Calculated properties

When Nb on Zr's site next to a vacancy of O in monoclinic ZrO2 [P21/c] (charge -1, spin 1, on the O site with 4 Zr at a mean 2.21 Å, about C1 symmetry, nucleus: Zr with 7 O at 2.05 to 2.29 Å, 3.43 Å from the atom with the most spin) is calculated with HSE06 (remark: hardly checked against measurements for such a metal; the isotropic part is numerically unsure by about 3 MHz; the isotropic part lacks core polarization), the isotropic component of the ⁹¹Zr hyperfine tensor is -4.67 MHz. We ran HSE06 on a N interstitial complexed with a S dopant on a C site in 4H-silicon carbide [P6_3mc, No. 186] (at the h site of C, total magnetic moment 0 μ_B for q = +1 and 1 μ_B for q = 0, metastable configuration for q = 0) (remark: one charge is never the lowest (negative U); such energies were too low in their lab check) and found that its vertical photoionisation energy for electron release from charge state 0 is 0.80 eV and its Eem for hole capture at q = 0 (vertical, if radiative) is 2.34 eV. When the (11 -1 1) surface of Co [Fm-3m] (unreconstructed, vicinal to (100)) is calculated with r²SCAN+rVV10 on rescaled PBEsol geometries (remark: not checked against measurements), the workfunction is 4.44 eV. When a W dopant on a Ge site in rutile germanium dioxide (spin magnetic moments of 1 and 2 μB in charge states +1 and 0, respectively) is calculated with DD-r²SCAN + one-dimensional multiphonon theory with HSE06 coupling (remark: other routes probably dominate; depends on where the coupling is taken; such values missed their lab check badly, and real capture can be far faster), the σn (direct multiphonon, 300 K, q = +1) is 1.6e-18 cm². We ran r²SCAN on r²SCAN+rVV10 geometries on a Cu atom (in C5HCuF6O2; bonded to 2 O, and to O of the surface) of the adsorbed product of the step O-H* + Cu(hfac)2 → O-Cu(hfac)* + Hhfac on α-cristobalite SiO2(101) with 4.9 single silanols per nm² (coverage 0.61 per nm²) (remark: the product may have lower forms; less sure, as electrons probably drifted into a level that the hole pulls down) and found that its Q_Bader of Cu (final state, incl. core-hole charge) is 1.43 e, its spin magnetic moment localised on the copper site with the core-level vacancy present is 0.02 Bohr magnetons and its Bader electron gain ΔN of the adsorbate in response to core ionization (overestimates the transferred charge) is 0.46. We ran PBEsol on HSE06 geometries on a Mg dopant on an In site complexed with a Hf dopant on an In site in bixbyite indium oxide [Ia-3, No. 206] (charge +1, spin 1/2, on the In site with 6 O at a mean 2.18 Å and the In site with 6 O at a mean 2.19 Å, about C1 symmetry, nucleus: In with 5 O at 2.09 to 2.19 Å, 2.58 Å from the atom with the most spin) (remark: the isotropic part lacks core polarization) and found that its Fermi contact hyperfine parameter a of ¹¹⁵In is -123 MHz and its ¹¹⁵In dipolar hyperfine coupling T (A∥ = A_iso + 2T) is 1.29 MHz. We ran PBEsol on interstitial Cl at the ⟨100⟩ edge dislocation in Ta [Im-3m] (Burgers vector ⟨100⟩, line along ⟨011⟩, glide plane (011), one defect per 9.3 Å of line) and found that its nearest-neighbor distance of Cl in the bulk is 2.22 Å and its Löwdin atomic charge on Cl (bulk) is 0.55 e. When a substitutional Al dopant complexed with a substitutional Al dopant in diamond (carbon) (ground-state configuration in each charge state) is calculated with r²SCAN, the P_min (q = +1, EF at VBM), lowest principal value of the elastic dipole tensor Pij (P > 0 for expansion) is 22.0 eV, the middle eigenvalue of the elastic dipole tensor, charge state +1, EF at the valence band maximum (positive for lattice expansion) is 53.7 eV and the highest elastic dipole principal value for the defect with charge +1, Fermi level at the top of the valence band (expansion positive) is 62.1 eV. We ran DD-r²SCAN on F on O's site next to Zr on Sc's site in cubic Sc2O3 [Ia-3] (in its lowest form at each charge) (remark: not checked against measurements) and found that its relaxation volume ΔV_rel of the -1 charge state, Fermi energy at the valence band edge is 9.6 Å^3 and its charge-state -1 relaxation volume, Fermi level pinned to the conduction band edge is 8.3 Å^3. When Sn-substituted wurtzite ZnO (cation-site fraction 2.08%) with compensating cation vacancies (cation-site fraction 2.08%) (fully relaxed, one Zn46SnO48 SQS, uniform switching through the layered hexagonal (P6_3/mmc) structure) is calculated with r²SCAN+rVV10 (remark: this method missed its lab check; real films switch at far lower fields), the intrinsic coercive field from the maximum slope of the switching path, forward is 12.7 MV/cm and the Ec,int from the path's maximum slope, backward direction is 12.5 MV/cm. We ran HSE06 on an interstitial O2 molecule in amorphous In-Ga oxide (In:Ga = 1:5) (at a site beside a void where it rests at charge 0 as a triplet O2 molecule, with O bonded to no metal, and O bonded to no metal) (remark: a learned potential made the glass; not checked against measurements, and a related check on crystals missed; one site in one model) and found that its effective correlation energy U is 0.52 eV. When the saddle-point configuration for an inward Cl hop at the Al-terminated Al3Ta(110) surface (Cl coverage 1.4 nm⁻², path between the lowest-energy surface site and the lowest-energy site at 2.15–5 Å depth) is calculated with rev-vdW-DF2 (remark: the saddle leads to a state with a displaced host atom), the maximum host-atom displacement is 1.29 Å and the deformation energy E_def of the host lattice is 3.71 eV. We ran RPBE on r²SCAN geometries on In migration by the vacancy mechanism in Ru2Al3 [I4/mmm] (on Al's site, paired with a vacancy of Al) (remark: not checked against measurements; an upper bound; activation energies built on it missed their lab check) and found that its migration energy in the (001) plane is 1.27 eV, its upper-bound activation energy for migration in three dimensions is 3.46 eV and its energy of the highest solute–vacancy exchange transition state above the lowest-energy solute–vacancy pair is 0.52 eV. When Ni on Sn's site in rutile SnO2 [P42/mnm] (charge +1, spin 1/2, about C2v symmetry, nucleus: O with 1 Ni at 1.93 Å and 2 Sn at 2.30 Å, with the most spin) is calculated with PBEsol on HSE06 geometries, the isotropic ¹⁷O HFCC is -17.3 MHz, the electron–nuclear dipolar coupling constant T for ¹⁷O (A∥ = A_iso + 2T) is -59.2 MHz, the oxygen-17 quadrupole coupling constant (QCC) is 0.43 MHz and the net spin within the atom's Voronoi cell is 0.424 electrons. We ran ωB97M-V without VV10//ωB97X-D3(BJ) on gaseous InCp3 (name: tris(cyclopentadienyl)indium) and found that its dipole moment is 0.06 D. When a P dopant on a Si site complexed with a Hf dopant on a Si site in β-silicon nitride (charge 0, spin 1/2, about C1 symmetry, nucleus: Si with 4 N at 1.68 to 1.76 Å, 2.93 Å from the atom with the most spin) is calculated with PBEsol on HSE06 geometries (remark: this charge is never the stable one; the isotropic part lacks core polarization), the ²⁹Si isotropic hyperfine coupling constant is -4.35 MHz and the A_dip(²⁹Si) (A∥ = A_iso + 2A_dip) is -3.83 MHz.